First-principles data

Formula & Space group & System & Functional & Remark & Result \\
\hline
thiourea (thiocarbamide) & Pnma & at 2 GPa & HSE06+D3 & doubtful & hole effective mass (harmonic mean over directions) 1.056 m₀ \\
Hf$_2$PtNiGe$_2$ & R3m & - & DFT-HSE06 & - & calculated minimum direct energy gap 1.796 eV; hole effective mass (harmonic mean over directions) 0.435 m₀ \\
Tl2NiH4 & I4/mmm & - & PET-OMat-S (machine-learned potential) & without LO-TO splitting & top zone-centre optical mode 1808 cm-1 \\
Sn$_2$Ge$_3$Se$_2$Te$_3$ & C2/m & - & DFT (LDA) & - & calculated electronic band gap 0.00 eV \\
CoPt$_2$Ni$_9$ & P-3m1 & -0.5% biaxial strain in the (0001) plane & DFT-PBEsol & - & volume per atom 11.2 Å³ per atom \\
L11 PtCu & - & - & r2SCAN+SOC & - & electronic density of states near the Fermi level (within about 0.2 eV) 0.400 states/eV per atom \\
Co$_6$Li$_2$CdSi$_3$ & Cmmm & - & PET-OMat-S (machine-learned potential) & - & lowest ω$_{opt}$(Γ) (< 0 if imaginary) 117.2 cm-1 \\
LaLuSb$_2$ & P4/mmm & - & DFT-r2SCAN & - & density 7.250 g/cm³; avg. NN distance r$_{NN}$ 3.168 Å; length of lattice vector a 4.489 Å; unit cell dimension c 6.336 Å; average Sb-site bond length (6 nearest neighbors) 3.172 Å \\
AlVNb2O8 & Cm & no spin & TM & doubtful: it includes the strain energy of another functional's geometry & energy difference E − E$_{FM}$ (reference initialized as FM) 806.5 meV per V atom \\
Mn$_4$ZnGaN$_2$ & P-6m2 & - & DFT-HSE06 & - & electronic density of states near the Fermi level (within about 0.2 eV) 0.240 states/eV per atom; spin polarization around the Fermi energy 45.82 %; highest spin moment of any atom 4.059 Bohr magnetons \\
Sr$_2$Zn$_2$GeSn & P-6m2 & - & DFT-r2SCAN & without LO-TO splitting & top zone-centre optical mode 215 cm-1 \\
rutile-type ruthenia & - & +6.75% shear strain between [100] and [001] & OFR2 & - & reflectance R at λ = 589 nm 36.33 %; n at 589 nm 0.710; extinction coefficient at 589 nm 1.239; n at 193 nm 2.216; extinction coefficient at 193 nm 1.310 \\
La$_3$CoAlS$_7$ & P6$_3$ & spins ferromagnetic & DFT-HSE06 & - & highest spin moment of any atom 2.557 Bohr magnetons \\
ScTiRu$_6$B & P4/nmm & - & DFT-r2SCAN & doubtful: two programs disagree under PBEsol & n at 589 nm 4.548 \\
CuInSn & F-43m & +2% uniaxial strain along [100], other dimensions held & DFT-r2SCAN & - & avg. NN distance r$_{NN}$ 2.758 Å; shortest center-to-vertex distance in the Cu coordination polyhedron 2.757 Å; longest Cu–neighbour distance in the first coordination sphere 2.785 Å \\
Hf6Sn2As & P-62m & - & DFT-PBEsol & - & incompressibility 133 GPa \\
CaV$_7$O$_{12}$ & Im-3 & - & PBEsol+SOC & - & electronic density of states near the Fermi level (within about 0.4 eV) 0.770 states/eV per atom; highest spin moment of any atom 2.082 Bohr magnetons; highest atom-resolved orbital moment m$_L$ in absolute value 0.072 Bohr magnetons \\
Pt2B & P63/mmc & - & DFT (LDA) & - & volume per atom 12.4 Å³ per atom \\
MgPb2SSe2 & Cmc21 & - & PET-OMat-S (machine-learned potential) & - & G$_{VRH}$ 13.43 GPa; VRH Young's modulus 34.07 GPa; Hill-averaged Poisson ratio 0.269; isotropic aggregate V$_P$ 2.627 km s⁻¹; v$_t$ (polycrystal) 1.478 km s⁻¹; θ$_D$^el 160.6 K \\
Ge2SnS2Te & P3m1 & - & SCAN & - & calculated electronic band gap 0.36 eV \\
Ag2CaSiSSe3 & Cm & - & DFT-r2SCAN & - & G$_{VRH}$ 9.31 GPa; VRH Young's modulus 25.94 GPa; Hill-averaged Poisson ratio 0.393; isotropic aggregate V$_P$ 3.415 km s⁻¹; v$_t$ (polycrystal) 1.436 km s⁻¹ \\
Rb2SnPo2 & Ibam & - & DFT-r2SCAN & - & calculated minimum direct energy gap 1.230 eV \\
ScIn$_3$S$_6$ & R-3 & -1% biaxial strain in the (10-10) plane & DFT-PBEsol & doubtful & hole effective mass (harmonic mean over directions) 0.835 m₀ \\
Zr4AsSe5 & C2/m & - & DFT-r2SCAN & - & electronic density of states near the Fermi level (within about 0.2 eV) 0.394 states/eV per atom \\